Relaxed structures from a DFT study of SiH3 adsorbed on Si-terminated C54-TiSi2(111) precovered with 5.9 I per nm²

They can include metastable forms and reference structures, such as a clean host or a free molecule. Learned potentials proposed many of the starting structures, and made any amorphous part.

A slab (H3I8Si49Ti24), relaxed in rev-vdW-DF2 with the first 30 atoms held:
84
Lattice="11.8869 0 0 -3.2621 11.4608 0 0 0 22.5" pbc="T T F"
Si 0.07 2.651 6
Si 6.014 2.651 6
Si 2.945 6.471 6
Si 8.889 6.471 6
Si -0.123 10.292 6
Si 5.82 10.292 6
Si 3.042 1.896 6.934
Si 8.986 1.896 6.934
Si -0.026 5.716 6.934
Si 5.917 5.716 6.934
Si 2.849 9.536 6.934
Si 8.792 9.536 6.934
Ti 5.072 0.384 7.256
Ti 11.016 0.384 7.256
Ti 2.004 4.204 7.256
Ti 7.947 4.204 7.256
Ti -1.065 8.024 7.256
Ti 4.879 8.024 7.256
Ti -0.968 3.448 8.19
Ti 4.975 3.448 8.19
Ti 1.907 7.269 8.19
Ti 7.85 7.269 8.19
Ti -1.162 11.089 8.19
Ti 4.782 11.089 8.19
Si 1.062 1.936 8.512
Si 7.005 1.936 8.512
Si 3.937 5.757 8.512
Si 9.88 5.757 8.512
Si 0.868 9.577 8.512
Si 6.812 9.577 8.512
Si 3.987 1.221 9.435
Si 0.887 5.027 9.42
Si 6.85 5.026 9.418
Si 3.781 8.846 9.422
Si 9.907 1.223 9.451
Si -2.145 8.859 9.46
Si 2.876 3.483 9.71
Si 8.867 3.473 9.732
Si -0.136 7.275 9.732
Si 5.798 7.293 9.673
Si 2.747 11.094 9.735
Si 8.629 11.11 9.721
Si 5.928 2.717 10.521
Si 8.775 6.548 10.491
Si -0.18 10.385 10.519
Si 2.815 6.458 10.618
Si -0.02 2.675 10.651
Si 5.752 10.309 10.687
Ti 2.045 1.189 11.075
Ti -1.095 4.994 11.11
Ti 4.889 4.994 11.073
Ti 1.798 8.78 11.096
Ti 7.94 1.16 11.17
Ti 7.774 8.802 11.199
Ti 4.716 7.943 11.847
Ti 4.96 0.397 11.965
Ti 10.945 0.438 11.989
Ti 1.894 4.195 11.983
Ti 7.84 4.248 11.969
Ti -1.12 8.052 11.96
Si 6.756 6.519 12.108
Si 3.921 2.716 12.225
Si 9.808 2.713 12.159
Si 0.826 6.487 12.196
Si 3.734 10.314 12.158
Si -2.152 10.374 12.157
Si 9.065 6.334 12.841
Si 6.294 2.397 12.868
Si 0.192 10.002 12.868
H 7.881 9.03 13.007
Si 2.92 6.835 13.233
Si -0.077 3.14 13.259
Si 6.327 9.194 13.438
Si 5.49 11.437 13.421
H 5.059 8.09 13.617
I 0.383 0.022 14.551
I 3.074 3.635 14.608
I 7.136 3.905 14.815
I -1.657 7.518 14.844
I 1.292 11.258 14.836
H 6.709 8.957 14.871
I -0.677 3.647 15.687
I 2.548 7.38 15.692
I 8.331 0.358 15.858

A slab (H3I8Si49Ti24), relaxed in rev-vdW-DF2 with the first 30 atoms held:
84
Lattice="11.8869 0 0 -3.2621 11.4608 0 0 0 22.5" pbc="T T F"
Si 0.07 2.651 6
Si 6.014 2.651 6
Si 2.945 6.471 6
Si 8.889 6.471 6
Si -0.123 10.292 6
Si 5.82 10.292 6
Si 3.042 1.896 6.934
Si 8.986 1.896 6.934
Si -0.026 5.716 6.934
Si 5.917 5.716 6.934
Si 2.849 9.536 6.934
Si 8.792 9.536 6.934
Ti 5.072 0.384 7.256
Ti 11.016 0.384 7.256
Ti 2.004 4.204 7.256
Ti 7.947 4.204 7.256
Ti -1.065 8.024 7.256
Ti 4.879 8.024 7.256
Ti -0.968 3.448 8.19
Ti 4.975 3.448 8.19
Ti 1.907 7.269 8.19
Ti 7.85 7.269 8.19
Ti -1.162 11.089 8.19
Ti 4.782 11.089 8.19
Si 1.062 1.936 8.512
Si 7.005 1.936 8.512
Si 3.937 5.757 8.512
Si 9.88 5.757 8.512
Si 0.868 9.577 8.512
Si 6.812 9.577 8.512
Si 4 1.22 9.443
Si 9.915 1.228 9.433
Si 0.889 5.016 9.436
Si 6.859 5.051 9.436
Si -2.189 8.848 9.44
Si 3.793 8.862 9.436
Si 2.885 3.453 9.704
Si 8.862 3.468 9.733
Si -0.181 7.274 9.704
Si 5.792 7.294 9.735
Si 2.733 11.107 9.707
Si 8.637 11.118 9.719
Si 2.86 6.545 10.498
Si -0.207 10.341 10.483
Si -0.003 2.66 10.646
Si 5.964 2.737 10.562
Si 8.793 6.498 10.592
Si 5.734 10.314 10.584
Ti 2.052 1.131 11.075
Ti 7.941 1.136 11.111
Ti -1.067 4.956 11.106
Ti 4.865 4.992 11.083
Ti 1.798 8.8 11.065
Ti 7.752 8.786 11.149
Ti 4.974 0.381 11.953
Ti 10.954 0.426 11.982
Ti 1.894 4.117 11.997
Ti 7.855 4.305 11.959
Ti -1.132 7.974 11.97
Ti 4.754 8.098 11.977
Si 3.691 10.35 12.132
Si 3.933 2.674 12.226
Si 9.778 2.682 12.157
Si 0.867 6.467 12.243
Si 6.693 6.549 12.162
Si -2.215 10.309 12.209
Si 3.207 6.18 12.835
Si 0.114 10.068 12.824
Si 6.306 2.321 12.919
Si 5.849 10.496 13.14
Si 8.826 6.758 13.15
Si -0.112 3.104 13.251
H 8.178 4.469 13.901
Si 7.051 3.682 14.64
I -2.867 11.45 14.555
I 2.949 3.468 14.704
I -0.01 7.347 14.67
I 4.154 7.548 14.813
I 1.38 11.24 14.839
H 6.054 4.633 15.193
I 8.166 7.202 15.602
I 5.339 11.004 15.624
H 7.799 2.905 15.665
I -0.839 3.546 15.661

A slab (H3I8Si49Ti24), relaxed in rev-vdW-DF2 with the first 30 atoms held:
84
Lattice="11.8869 0 0 -3.2621 11.4608 0 0 0 22.5" pbc="T T F"
Si 0.07 2.651 6
Si 6.014 2.651 6
Si 2.945 6.471 6
Si 8.889 6.471 6
Si -0.123 10.292 6
Si 5.82 10.292 6
Si 3.042 1.896 6.934
Si 8.986 1.896 6.934
Si -0.026 5.716 6.934
Si 5.917 5.716 6.934
Si 2.849 9.536 6.934
Si 8.792 9.536 6.934
Ti 5.072 0.384 7.256
Ti 11.016 0.384 7.256
Ti 2.004 4.204 7.256
Ti 7.947 4.204 7.256
Ti -1.065 8.024 7.256
Ti 4.879 8.024 7.256
Ti -0.968 3.448 8.19
Ti 4.975 3.448 8.19
Ti 1.907 7.269 8.19
Ti 7.85 7.269 8.19
Ti -1.162 11.089 8.19
Ti 4.782 11.089 8.19
Si 1.062 1.936 8.512
Si 7.005 1.936 8.512
Si 3.937 5.757 8.512
Si 9.88 5.757 8.512
Si 0.868 9.577 8.512
Si 6.812 9.577 8.512
Si 3.967 1.209 9.43
Si 9.914 1.216 9.449
Si 0.914 5.035 9.44
Si 6.851 5.046 9.44
Si 3.784 8.849 9.433
Si -2.179 8.861 9.425
Si 2.926 3.446 9.721
Si 8.834 3.481 9.711
Si -0.192 7.296 9.706
Si 5.798 7.277 9.719
Si 2.689 11.099 9.71
Si 8.678 11.106 9.726
Si 0.015 2.731 10.519
Si 2.867 6.53 10.496
Si 5.712 10.37 10.502
Si 5.91 2.692 10.566
Si 8.812 6.501 10.642
Si -0.211 10.278 10.633
Ti 1.998 1.127 11.1
Ti 7.937 1.185 11.147
Ti -1.047 4.982 11.067
Ti 4.854 4.956 11.099
Ti 1.848 8.78 11.089
Ti 7.7 8.787 11.09
Ti 4.947 0.325 11.978
Ti 10.927 0.412 11.966
Ti 1.96 4.202 11.98
Ti 7.931 4.261 11.98
Ti -1.159 8.024 11.974
Ti 4.792 8.047 11.956
Si -2.304 10.277 12.142
Si 3.923 2.651 12.177
Si 9.9 2.693 12.153
Si 0.838 6.494 12.201
Si 6.745 6.47 12.162
Si 3.712 10.334 12.229
Si 3.196 6.255 12.838
Si 0.39 2.375 12.86
Si 6.054 10.077 12.851
Si 6.225 2.457 12.998
Si 8.753 7.003 13.243
Si -0.289 10.695 13.234
I 9.36 3.991 14.498
I 0.125 7.574 14.572
I 2.794 11.176 14.691
I 4.348 7.419 14.849
I 7.071 11.372 14.842
I 1.469 3.647 14.862
Si 5.925 3.271 15.23
H 6.036 4.759 15.222
H 4.532 2.865 15.6
I 8.2 7.515 15.691
I -0.935 11.179 15.669
H 6.902 2.697 16.199

A slab (H3I8Si49Ti24), relaxed in rev-vdW-DF2 with the first 30 atoms held:
84
Lattice="11.8869 0 0 -3.2621 11.4608 0 0 0 22.5" pbc="T T F"
Si 0.07 2.651 6
Si 6.014 2.651 6
Si 2.945 6.471 6
Si 8.889 6.471 6
Si -0.123 10.292 6
Si 5.82 10.292 6
Si 3.042 1.896 6.934
Si 8.986 1.896 6.934
Si -0.026 5.716 6.934
Si 5.917 5.716 6.934
Si 2.849 9.536 6.934
Si 8.792 9.536 6.934
Ti 5.072 0.384 7.256
Ti 11.016 0.384 7.256
Ti 2.004 4.204 7.256
Ti 7.947 4.204 7.256
Ti -1.065 8.024 7.256
Ti 4.879 8.024 7.256
Ti -0.968 3.448 8.19
Ti 4.975 3.448 8.19
Ti 1.907 7.269 8.19
Ti 7.85 7.269 8.19
Ti -1.162 11.089 8.19
Ti 4.782 11.089 8.19
Si 1.062 1.936 8.512
Si 7.005 1.936 8.512
Si 3.937 5.757 8.512
Si 9.88 5.757 8.512
Si 0.868 9.577 8.512
Si 6.812 9.577 8.512
Si 3.977 1.209 9.448
Si 9.931 1.227 9.436
Si 0.876 5.028 9.442
Si 6.859 5.048 9.436
Si -2.172 8.873 9.431
Si 3.788 8.853 9.432
Si 2.887 3.452 9.701
Si 8.864 3.469 9.72
Si -0.188 7.301 9.718
Si 5.794 7.281 9.716
Si 2.699 11.102 9.714
Si 8.662 11.117 9.736
Si 5.976 2.749 10.531
Si 2.855 6.515 10.481
Si 5.734 10.364 10.507
Si -0.024 2.68 10.6
Si 8.793 6.5 10.571
Si -0.201 10.297 10.645
Ti 2.003 1.132 11.093
Ti 7.943 1.162 11.088
Ti 4.864 4.977 11.078
Ti 1.861 8.772 11.083
Ti 7.731 8.78 11.109
Ti -1.078 4.973 11.152
Ti 7.846 4.28 11.936
Ti 4.94 0.278 11.998
Ti 10.915 0.492 11.982
Ti 1.927 4.148 11.975
Ti 4.798 8.04 11.967
Ti -1.12 8.075 11.988
Si -2.31 10.324 12.144
Si 3.914 2.629 12.217
Si 9.769 2.727 12.152
Si 0.845 6.488 12.216
Si 6.746 6.517 12.156
Si 3.735 10.327 12.252
Si 3.173 6.265 12.819
Si 6.258 2.305 12.877
Si 6.089 10.063 12.851
Si 8.944 6.637 13.106
Si -0.011 2.948 13.177
Si -0.322 10.736 13.266
H 8.194 4.388 13.866
Si 7.082 3.605 14.62
I 0.202 7.646 14.558
I 3.039 3.502 14.665
I 2.764 11.145 14.723
I 4.448 7.425 14.848
I 7.076 11.33 14.835
H 6.121 4.542 15.253
H 7.864 2.779 15.579
I -0.687 3.532 15.59
I 8.426 6.989 15.618
I -0.998 11.157 15.693

A slab (I8Si48Ti24), relaxed in rev-vdW-DF2 with the first 30 atoms held:
80
Lattice="11.8869 0 0 -3.2621 11.4608 0 0 0 22.5" pbc="T T F"
Si 0.07 2.651 6
Si 6.014 2.651 6
Si 2.945 6.471 6
Si 8.889 6.471 6
Si -0.123 10.292 6
Si 5.82 10.292 6
Si 3.042 1.896 6.934
Si 8.986 1.896 6.934
Si -0.026 5.716 6.934
Si 5.917 5.716 6.934
Si 2.849 9.536 6.934
Si 8.792 9.536 6.934
Ti 5.072 0.384 7.256
Ti 11.016 0.384 7.256
Ti 2.004 4.204 7.256
Ti 7.947 4.204 7.256
Ti -1.065 8.024 7.256
Ti 4.879 8.024 7.256
Ti -0.968 3.448 8.19
Ti 4.975 3.448 8.19
Ti 1.907 7.269 8.19
Ti 7.85 7.269 8.19
Ti -1.162 11.089 8.19
Ti 4.782 11.089 8.19
Si 1.062 1.936 8.512
Si 7.005 1.936 8.512
Si 3.937 5.757 8.512
Si 9.88 5.757 8.512
Si 0.868 9.577 8.512
Si 6.812 9.577 8.512
Si 3.983 1.214 9.435
Si 9.913 1.23 9.433
Si 0.877 5.017 9.423
Si 6.842 5.031 9.434
Si -2.17 8.849 9.462
Si 3.793 8.848 9.451
Si 2.88 3.463 9.721
Si 8.861 3.47 9.732
Si -0.149 7.271 9.729
Si 5.791 7.287 9.742
Si 2.728 11.09 9.716
Si 8.634 11.119 9.711
Si 5.914 2.717 10.51
Si 2.817 6.508 10.509
Si 8.746 6.537 10.519
Si -0.197 10.353 10.501
Si 5.722 10.326 10.58
Si -0.009 2.668 10.658
Ti 2.05 1.149 11.087
Ti 7.926 1.145 11.111
Ti -1.099 4.98 11.114
Ti 4.872 4.997 11.117
Ti 1.791 8.782 11.089
Ti 7.725 8.814 11.14
Ti 4.995 0.393 11.969
Ti 10.94 0.424 11.97
Ti 1.879 4.151 12.002
Ti 7.829 4.26 11.977
Ti -1.117 8.044 11.981
Ti 4.795 8.077 11.99
Si 9.787 2.677 12.149
Si 3.698 10.327 12.147
Si 0.845 6.502 12.205
Si 6.78 6.579 12.222
Si -2.222 10.331 12.163
Si 3.909 2.687 12.266
Si 0.141 10.08 12.849
Si 6.258 2.419 12.86
Si 3.145 6.261 12.863
Si 9.107 6.307 12.872
Si 5.885 10.444 13.131
Si -0.115 3.128 13.27
I 0.48 0.095 14.506
I 3.014 3.475 14.709
I 7.324 3.638 14.868
I -1.684 7.542 14.887
I 4.194 7.503 14.873
I 1.443 11.109 14.867
I 5.469 10.926 15.639
I -0.718 3.623 15.706
